Computed values

We ran DFT (PBEsol) on hexagonal Al3CoNi2Zr3 [P-62m, no. 189] and found that its mean atomic volume is 15.5 Å^3/atom. We ran PET-MAD-S 1.6 (machine-learned potential) on rhombohedral C3NY8 [R-3m, no. 166] and found that its mean atomic volume is 22.8 Å^3/atom. We ran hybrid DFT (HSE06) on monoclinic AlAs3In4P2 [Cm, no. 8] and found that its mean atomic volume is 26.1 Å^3/atom. We ran PET-OMat-S (machine-learned potential) on cubic Au12CuZn3 [Im-3m, no. 229] and found that its mean atomic volume is 17.0 Å^3/atom. We ran EAM (force field) on tetragonal AgCu3 [P4/nmm, no. 129] and found that its mean atomic volume is 13.2 Å^3/atom. When orthorhombic Au3BiSbSn [Cmcm, no. 63] is calculated with PET-OMAD-S (machine-learned potential), the mean atomic volume is 23.5 Å^3/atom. We ran DFT (PBEsol) on monoclinic Ba2S3Y [C2/m, no. 12] and found that its mean atomic volume is 26.9 Å^3/atom. When tetragonal Al5CaGaIr [P4mm, no. 99] is calculated with DFT (r2SCAN), the mean atomic volume is 18.8 Å^3/atom. We ran DFT (r2SCAN) on InGaSSe [Pmn21] (remark: doubtful: it relaxed to a cell whose proportions differ from the given one's by over 8%) and found that its mean atomic volume is 25.0 Å^3/atom. When tetragonal Cd4Po2SSe [I-4, no. 82] is calculated with DFT (r2SCAN), the mean atomic volume is 32.2 Å^3/atom. When tetragonal AlBaGaTe4 [P4/nbm, no. 125] is calculated with PET-OMat-S (machine-learned potential), the mean atomic volume is 36.4 Å^3/atom. We ran DFT (r2SCAN) on triclinic AsIn4K4P3 [P1, no. 1] and found that its mean atomic volume is 29.7 Å^3/atom. When monoclinic AlCo2CuPt4 [Cm, no. 8] is calculated with DFT (r2SCAN), the mean atomic volume is 13.8 Å^3/atom. We ran PET-OMat-S (machine-learned potential) on monoclinic BaGe3Se4 [Pm, no. 6] and found that its mean atomic volume is 27.7 Å^3/atom. When Cd3HgS4 [Amm2] is calculated with MS2, the mean atomic volume is 25.6 Å^3/atom. When Lu4SO7 [Cm] is calculated with MACE-MPA-0+D3(BJ) (machine-learned potential), the mean atomic volume is 13.1 Å^3/atom. When orthorhombic Ga2NbTa3 [Amm2, no. 38] is calculated with N12, the mean atomic volume is 16.8 Å^3/atom. We ran BEEF-vdW on AlGa3S4I4 [Cm] and found that its mean atomic volume is 32.9 Å^3/atom. We ran EAM (force field) on tetragonal FeNi2 [I41/amd, no. 141] and found that its mean atomic volume is 10.4 Å^3/atom. We ran PET-OMat-S (machine-learned potential) on InSn5 [Cmmm] (remark: doubtful: it relaxed to a cell whose proportions differ from the given one's by over 8%) and found that its mean atomic volume is 27.7 Å^3/atom. We ran r2SCAN+rVV10 on Li2TlI3 [P-4m2] and found that its mean atomic volume is 33.6 Å^3/atom. We ran DFT (r2SCAN) on orthorhombic MoNiO4 [Cmcm, no. 63] and found that its mean atomic volume is 12.5 Å^3/atom. We ran SevenNet-l3i5+D3(BJ) (machine-learned potential) on K3NaNb4O12 [Im-3m] and found that its mean atomic volume is 13.0 Å^3/atom. We ran DFT (r2SCAN) on IrRh2S8 [P-1] and found that its mean atomic volume is 16.7 Å^3/atom.